Calculated properties

We ran a fit to the RPA's screening (on r2SCAN's bands) on InPb2Br5 in I4/mcm, no. 140 and found that its screening wave vector is 1.18 Å⁻¹.
We ran a fit to the RPA's screening (on r2SCAN's bands) on In2BrCl in Amm2 and found that its screening wave vector is 1.15 Å⁻¹.
When PbSb2Te4 in R-3m, no. 166 is calculated with a fit to the RPA's screening (on r2SCAN's bands), the screening wave vector is 1.14 Å⁻¹.
We ran a fit to the RPA's screening (on r2SCAN's bands) on SnTl4S4 in P-42_1c, no. 114 and found that its screening wave vector is 1.15 Å⁻¹.
We ran a fit to the RPA's screening (on r2SCAN's bands) on LiBF4 in Cmcm, no. 63 and found that its screening wave vector is 1.53 Å⁻¹.
When AlInCl4 in Pnma, no. 62 is calculated with a fit to the RPA's screening (on r2SCAN's bands), the screening wave vector is 1.20 Å⁻¹.
When Na5LiSbP in P-6m2 is calculated with a fit to the RPA's screening (on r2SCAN's bands), the screening wave vector is 1.00 Å⁻¹.
When K2Ge2O5 in R3, no. 146 is calculated with a fit to the RPA's screening (on r2SCAN's bands), the screening wave vector is 1.36 Å⁻¹.
When Al2CaS4 in I-4, no. 82 is calculated with a fit to the RPA's screening (on r2SCAN's bands), the screening wave vector is 1.23 Å⁻¹.
We ran a fit to the RPA's screening (on r2SCAN's bands) on CuLi5Se3 in Imm2, no. 44 and found that its screening wave vector is 1.18 Å⁻¹.
When Ba2HfSnO6 in Fm-3m is calculated with a fit to the RPA's screening (on r2SCAN's bands), the screening wave vector is 1.46 Å⁻¹.
We ran a fit to the RPA's screening (on r2SCAN's bands) on AcLiTeF2 in R-3m, no. 166 and found that its screening wave vector is 1.26 Å⁻¹.
When K3ZnH5 in I4/mcm is calculated with a fit to the RPA's screening (on r2SCAN's bands), the screening wave vector is 1.20 Å⁻¹.
We ran a fit to the RPA's screening (on r2SCAN's bands) on Rb2SbBrCl4 in I4mm, no. 107 and found that its screening wave vector is 1.21 Å⁻¹.
When InCl in Cmcm, no. 63 is calculated with a fit to the RPA's screening (on r2SCAN's bands), the screening wave vector is 1.17 Å⁻¹.
We ran a fit to the RPA's screening (on r2SCAN's bands) on Al7MgP7Te in Pmc2_1, no. 26 and found that its screening wave vector is 1.19 Å⁻¹.
We ran a fit to the RPA's screening (on r2SCAN's bands) on Ag2KPS4 in I-42m, no. 121 and found that its screening wave vector is 1.28 Å⁻¹.
We ran a fit to the RPA's screening (on r2SCAN's bands) on alpha-SnSe and found that its screening wave vector is 1.20 Å⁻¹.
When InLi3K2Te4 in P4_2/nnm, no. 134 is calculated with a fit to the RPA's screening (on r2SCAN's bands), the screening wave vector is 1.11 Å⁻¹.
We ran a fit to the RPA's screening (on r2SCAN's bands) on SnMg2S4 in I-4, no. 82 and found that its screening wave vector is 1.19 Å⁻¹.
When LuCaNaF6 in P3, no. 143 is calculated with a fit to the RPA's screening (on r2SCAN's bands), the screening wave vector is 1.52 Å⁻¹.
We ran a fit to the RPA's screening (on r2SCAN's bands) on In2Al5P7 in P3 and found that its screening wave vector is 1.20 Å⁻¹.
We ran a fit to the RPA's screening (on r2SCAN's bands) on BaLiAs in P-6m2, no. 187 and found that its screening wave vector is 1.15 Å⁻¹.
When NaInSe2 in R-3m is calculated with a fit to the RPA's screening (on r2SCAN's bands), the screening wave vector is 1.19 Å⁻¹.
We ran a fit to the RPA's screening (on r2SCAN's bands) on CuPt-ordered AlGaAs2 and found that its screening wave vector is 1.19 Å⁻¹.
We ran a fit to the RPA's screening (on r2SCAN's bands) on MgBaAsH in P3m1, no. 156 and found that its screening wave vector is 1.17 Å⁻¹.
When Pb2InTaO6 in Fm-3m is calculated with a fit to the RPA's screening (on r2SCAN's bands), the screening wave vector is 1.38 Å⁻¹.
When CsCl-type CsI in Pm-3m, no. 221 is calculated with a fit to the RPA's screening (on r2SCAN's bands), the screening wave vector is 1.17 Å⁻¹.
We ran a fit to the RPA's screening (on r2SCAN's bands) on Cs2Si2S5 in I-42m, no. 121 and found that its screening wave vector is 1.19 Å⁻¹.
When Sn3Se2Br2 in C2/m, no. 12 is calculated with a fit to the RPA's screening (on r2SCAN's bands), the screening wave vector is 1.15 Å⁻¹.